First-principles data

At the HSE level, interstitial Pd in zinc-blende GaAs (F-43m) (remark: this charge state isn't settled) shows a distance from the Pd atom to its nearest neighbour, As (charge +1) of 2.47 Å.